Calculations on the reaction H2* → 2 H* on Mo(321) precovered with 5.4 SiCl per nm² (1.11 nm² cell) with r²SCAN+rVV10//rev-vdW-DF2 (remark: the same calculation in rev-vdW-DF2 missed its lab check on clean surfaces' barriers; the layer is metastable) yield an energy of the transition state relative to the gas-phase reactant of -0.36 eV and an energy of the transition state less that on the clean surface, both relative to the gas of 0.20 eV.